At the ωB97M-V/SMD//B3LYP-D4 level, the second transition state in the aqueous cleavage of the Sn-N bond of SnF3-NHSn(OH)3 (a cluster model of the oxidised surface of a nitride of Sn) by HF with H3O⁺ (3 further explicit waters, etchant at 1 mol/L, its parts already together, a path on which the metal first binds the new group; at this point: Sn-N breaks and H transfer) shows a Sn-N Wiberg bond order (bond to the leaving group) of 0.09, an intrinsic atomic orbital charge on the central Sn of 2.12 e and an intrinsic atomic orbital charge on the leaving N of -0.97 e.